DFT results

We ran r2SCAN on monoclinic Mo2Ti4Si3C3 (C2/c) and found that its V/N is 13 Å^3/atom.
We ran r2SCAN on tetragonal SnMg2LaN (P4/mmm) and found that its mean imaginary part of the interband dielectric function from 800 to 2500 nm is 12.
We ran r2SCAN+rVV10 on monoclinic Nb2AgSe2S4 (C2/m) and found that its electronic density of states at the Fermi level N(E_F) is 0.60 per eV per atom.
When monoclinic ZnPd5 (C2/m) is calculated with r2SCAN, the Pd 4d orbital occupancy per atom is 9.4, the centroid of the occupied Pd 4d PDOS (E_F = 0) is -2.51 eV, the Zn 3d orbital occupancy per atom is 10 and the centroid of the occupied Zn 3d PDOS (E_F = 0) is -6.97 eV.
We ran r2SCAN on K2CePuO6 (Fm-3m) and found that its formation enthalpy is -2.8 eV atom⁻¹.
We ran r2SCAN+rVV10 on triclinic C14H32N2O8P2 (P-1) and found that its hull distance is 304 meV per atom, its cohesive energy (E_coh) is 4.17 eV atom⁻¹ and its ρ is 1.38 g cm⁻³.
When cubic YKFr2I6 (Fm-3m) is calculated with r2SCAN+rVV10 shifted to the HSE06 gap, the optical absorption edge at 10 μm⁻¹ (direct transitions only) is 4.65 eV, the direct absorption coefficient at 589 nm is 0.00 per μm and the ideal PCE at 0.5 μm absorber thickness (direct transitions only) is 0.0 %.
When rhombohedral CdPbAg2Cl6 (R-3) is calculated with r2SCAN+rVV10, the electron band mass is 0.63 m_0.
We ran r2SCAN on BaAg2Au2 (I4/mmm) and found that its real part ε_1 of the complex permittivity for 633 nm light is -2.0 and its imaginary dielectric function ε_2(633 nm) is 6.7.
When orthorhombic Pd6YCa5 (Cmmm) is calculated with r2SCAN, the unscreened free-electron (Drude) plasma energy is 4.35 eV, the unscreened plasma energy (minimum over polarisation directions) is 4.17 eV, the ħω of the lowest plasmon is 9.85 eV, the localized surface plasmon resonance quality factor −ε_1/ε_2 at 633 nm is 1.3, the percentage of solar radiation absorbed by an opaque slab is 32 % and the light transmittance τ_v of a 10 nm layer is 48 %.
We ran r2SCAN on orthorhombic KYB4H16 (Cmcm) and found that its K 3p orbital occupancy per atom is 6.0, its potassium 3p band centre (filled states only, valence band top at zero) is -10.89 eV, its Y 4d orbital occupancy per atom is 1.6, its yttrium 4d band centre (filled states only, valence band top at zero) is -1.77 eV, its B 2p orbital occupancy per atom is 2.7 and its boron 2p band centre (filled states only, valence band top at zero) is -0.81 eV.
We ran r2SCAN+rVV10 on cubic Pd3Te4 (Fd-3m) and found that its calculated E_g is 0.0 eV. As measured, Pd1.5Te2 (alloy) has a band gap of 0 eV (a metal, no gap).
When K4BiF (Cmcm) is calculated with r2SCAN+rVV10, the K–F nearest-neighbor distance is 2.55 angstrom and the K–Bi nearest-neighbor distance is 3.64 angstrom.
When orthorhombic PtMgSr2 (Cmcm) is calculated with r2SCAN, the Mg–Pt nearest-neighbor distance is 2.64 angstrom and the Sr–Pt nearest-neighbor distance is 3.20 angstrom.
When ZrNi2Ge3 (I4/mmm) is calculated with r2SCAN, the unscreened free-electron (Drude) plasma energy is 3.72 eV, the unscreened plasma energy (minimum over polarisation directions) is 2.33 eV, the ħω of the lowest plasmon is 17.77 eV, the percentage of solar radiation absorbed by an opaque slab is 44 %, the light transmittance τ_v of a 10 nm layer is 20 % and the width of the hyperbolic frequency range is 0.00 eV.
When rhombohedral Al7Zn2Ca3 (R-3m) is calculated with r2SCAN, the width of the hyperbolic frequency range is 0.00 eV and the mean imaginary part of the interband dielectric function from 800 to 2500 nm is 46.
We ran r2SCAN+rVV10 shifted to the HSE06 gap on tetragonal antiperovskite Li2OHCl and found that its RI (long-wavelength limit) is 1.62, its ε_inf is 2.64, its index of refraction at 589 nm is 1.64, its optical birefringence (λ → ∞) is 0.033, its optical anisotropy Δn (589 nm) is 0.033 and its ν_d is 58.
When Ba2Ag2Au (Amm2) is calculated with r2SCAN, the real part ε_1 of the complex permittivity for 633 nm light is -7.3 and the imaginary dielectric function ε_2(633 nm) is 10.
When monoclinic ScCuAgF6 (C2/c) is calculated with r2SCAN, the G is 13.8 GPa, the Young's modulus E is 37.5 GPa, the Poisson coefficient is 0.35, the ρ is 4.24 g cm⁻³, the bulk modulus under hydrostatic loading is 36.8 GPa and the universal anisotropic index is 1.3.
When trigonal RhCoTeO6 (P-31c) is calculated with r2SCAN+U, the G is 69.7 GPa, the Young's modulus E is 181 GPa, the Poisson coefficient is 0.30, the ρ is 6.44 g cm⁻³, the bulk modulus under hydrostatic loading is 137 GPa and the universal anisotropic index is 0.52.
We ran HSE06 on RbCuInBr6 (P1) and found that its calculated E_g is 2.0 eV.
We ran r2SCAN+rVV10 on L10 AgSbTe2 and found that its real part ε_1 of the complex permittivity for 633 nm light is -21 and its imaginary dielectric function ε_2(633 nm) is 9.6.
When WPt2 (I4/mmm) is calculated with r2SCAN, the V/N is 15 Å^3/atom.
When LaAg (Cmcm) is calculated with r2SCAN, the ρλ product along the least favorable axis is 18.0 ×10⁻¹⁶ Ω m² and the spin polarization P of the electric current is -10 %.